According to HSE06-D3(BJ)//r2SCAN+rVV10, the reaction SiH4(g) + Cl* → H* + SiH3Cl(g) (exchange with a surface group; the two bonds swap partners) at a surface Si atom on Cl-covered Si(110) (1.25 nm² slab cell) (remark: not checked against measurements; includes the strain of a crowded layer) has an energy of adsorption before reaction, with negative values for bound states of -0.21 eV, a reaction energy ΔE, separated reactants → separated products of -0.41 eV, a reaction energy to the adsorbed product state, referenced to the separated reactants, before desorption of -0.72 eV and an E_des of the gaseous product of 0.31 eV.